| Compound | Space group | System | Functional | Remark | Result |
|---|---|---|---|---|---|
| Rh₃Li₂ | R-3m | - | PBEsol+DMFT | - | largest lasting magnetic moment of any d shell in the paramagnetic regime 0.151 μB; instantaneous d-shell moment (maximum over sites) 1.297 μB; mass enhancement factor 1.228 |
| Y2CoIr2Ni | C2/m | - | PBEsol+DMFT | - | largest lasting magnetic moment of any d shell in the paramagnetic regime 0.564 μB; instantaneous d-shell moment (maximum over sites) 1.556 μB; mass enhancement factor 1.434 |
| LaCoNb₂O₇Br | P4/mmm | +1.5% biaxial (001) strain at constant perpendicular cell length | PBEsol+DMFT | - | largest lasting magnetic moment of any d shell in the paramagnetic regime 2.858 μB; instantaneous d-shell moment (maximum over sites) 2.890 μB |
| PtV₂S₆ | C2/m | - | PBEsol+DMFT | - | largest lasting magnetic moment of any d shell in the paramagnetic regime 0.076 μB; instantaneous d-shell moment (maximum over sites) 1.750 μB; mass enhancement factor 1.064 |
| Pt₂NiPdTe₈ | P-1 | - | PBEsol+DMFT | - | largest lasting magnetic moment of any d shell in the paramagnetic regime 0.029 μB; instantaneous d-shell moment (maximum over sites) 0.719 μB; mass enhancement factor 1.009 |
| CrPd6In | P4/mmm | - | PBEsol+DMFT | - | largest lasting magnetic moment of any d shell in the paramagnetic regime 4.101 μB; instantaneous d-shell moment (maximum over sites) 4.230 μB |
| MgTa₃Fe₈ | R3m | - | PBEsol+DMFT | - | largest lasting magnetic moment of any d shell in the paramagnetic regime 0.920 μB; instantaneous d-shell moment (maximum over sites) 2.008 μB; mass enhancement factor 2.179 |
| VRu₈ | I4/mmm | - | PBEsol+DMFT | - | largest lasting magnetic moment of any d shell in the paramagnetic regime 0.223 μB; instantaneous d-shell moment (maximum over sites) 1.838 μB; mass enhancement factor 1.230 |
| Fe₅Ge₂ | Ibam | +2% biaxial (001) strain at constant perpendicular cell length | PBEsol+DMFT | - | largest lasting magnetic moment of any d shell in the paramagnetic regime 2.140 μB; instantaneous d-shell moment (maximum over sites) 2.496 μB |
| MnRuP | P-62m | - | PBEsol+DMFT | not the ground state | largest lasting magnetic moment of any d shell in the paramagnetic regime 3.359 μB; instantaneous d-shell moment (maximum over sites) 3.551 μB |
| Mn₃FeAl₄ | P4/mmm | uniaxial [001] strain of -4.5%, laterally clamped | PBEsol+DMFT | - | largest lasting magnetic moment of any d shell in the paramagnetic regime 1.952 μB; instantaneous d-shell moment (maximum over sites) 2.547 μB |
| CsMnBr₃ | Pm-3m | lattice parameters set to CsMnCl₃ values | PBEsol+DMFT | - | largest lasting magnetic moment of any d shell in the paramagnetic regime 4.798 μB; instantaneous d-shell moment (maximum over sites) 4.818 μB |
| YNi₂B₂ | Fddd | - | PBEsol+DMFT | - | largest lasting magnetic moment of any d shell in the paramagnetic regime 0.038 μB; instantaneous d-shell moment (maximum over sites) 1.067 μB; mass enhancement factor 1.095 |
| CrV₂Te₄ | Cm | - | PBEsol+DMFT | - | largest lasting magnetic moment of any d shell in the paramagnetic regime 3.370 μB; instantaneous d-shell moment (maximum over sites) 3.608 μB |
| CaCdCu4O6 | Pmm2 | - | PBEsol+DMFT | - | largest lasting magnetic moment of any d shell in the paramagnetic regime 0.835 μB; instantaneous d-shell moment (maximum over sites) 0.936 μB |
| Ti₆In₆P₂N | C2/m | - | PBEsol+DMFT | - | largest lasting magnetic moment of any d shell in the paramagnetic regime 0.142 μB; instantaneous d-shell moment (maximum over sites) 1.618 μB; mass enhancement factor 1.179 |